Simulation summary

According to SCAN, Ba4BrC4Cl (C2) (remark: doubtful: it includes the strain energy of another functional's geometry) has a formation energy referenced to the C2/c phases of Ba2C2Br and Ba2C2Cl of 2.061 meV/atom.